{"formula": "Ca₃Au₂Ga₄", "sg": "C2/m", "xc": "r²SCAN", "stiffness coefficient c44 [GPa]": 41.4, "stiffness coefficient c55 [GPa]": 32.2, "stiffness coefficient c66 [GPa]": 42.6, "stiffness coefficient c15 [GPa]": -13.8, "stiffness coefficient c25 [GPa]": -6.0, "stiffness coefficient c35 [GPa]": -17.1}
{"formula": "NdCoSi", "sg": "P4/nmm", "xc": "r²SCAN", "nearest-neighbour Co–Si distance [Å]": 2.33, "nearest-neighbour Nd–Co distance [Å]": 2.97}
{"formula": "Sc₃Si₅", "sg": "P-62m", "xc": "r²SCAN", "formation energy from the elements [eV atom⁻¹]": -0.63, "experimental value": "Sc3Si5 (AlB2 type, P6/mmm): formation enthalpy = -569 kJ/mol, or -0.737 eV/atom (298 K)"}
{"formula": "TaRh₂Pt", "sg": "P4/mmm", "xc": "r²SCAN", "CIE 1976 lightness": 82, "color coordinate a*": 0.00, "yellowness (b*)": 1, "chroma C*": 1}
{"formula": "HfTi2Ru3", "sg": "P4/mmm", "xc": "r²SCAN", "ωp [eV]": 4.39, "r.m.s. Fermi speed [×10⁵ m/s]": 7.23, "figure of merit ρ0λ [×10⁻¹⁶ Ω m²]": 18.8, "lowest plasma frequency ωp [eV]": 4.36, "maximum plasma energy ħω_p [eV]": 4.44, "resistivity × MFP along the best axis [×10⁻¹⁶ Ω m²]": 17.9}
{"formula": "RhPtCuSn", "sg": "F-43m", "xc": "r²SCAN", "absorptive part of the interband relative permittivity at 3 eV": 9.3, "absorptive part of the interband relative permittivity at 5 eV": 6.8}
{"formula": "CaAgF₄", "sg": "I4₁/a", "xc": "r²SCAN", "nearest-neighbour Ag–F distance [Å]": 2.09, "nearest-neighbour Ca–F distance [Å]": 2.30}
{"formula": "Sr2ScTaS6", "sg": "P21/c", "xc": "r²SCAN", "stiffness coefficient c46 [GPa]": -0.5}